Task: estimate the HSE06 on r2SCAN geometries result for an In atom (bonded to 5 O and 1 H; to 6 O without the defect; 1.96 Å from the defect) at an O vacancy holding two H (charge +2; as one H on metal and a hydroxyl; the missing O was bonded to 2 In and 1 Zn; nearest metals In at 2.1 Å, Zn at 2.1 Å, In at 2.2 Å, Ga at 2.9 Å and Zn at 3.4 Å) in a-InGaZnO4 obtained at a quenching rate of 3 K ps⁻¹ (remark: such values missed their lab check, which had only other elements; a learned potential made the glass; the sign means little, as η is near 1).
Answer: QCC C_Q for In-115 183 MHz

Q: What does r2SCAN meta-GGA give for an In atom (bonded to 5 O at 2.13 to 2.30 Å) in amorphous In-Zn oxide (In:Zn = 1:5) (defect-free, quenched sample 2) (remark: such values missed their lab check, which had only other elements; a learned potential made the glass)?
A: The QCC C_Q for In-115 is 237 MHz and the EFG asymmetry parameter η is 0.67.

Task: estimate the r2SCAN with semicore states result for an In atom (bonded to 5 O at 2.07 to 2.22 Å) in amorphous InGaZnO_x (In/Ga/Zn molar ratio 2/1/1) (defect-free, quenched sample 1) (remark: such values missed their lab check, which had only other elements; a learned potential made the glass).
Answer: QCC C_Q for In-115 -145 MHz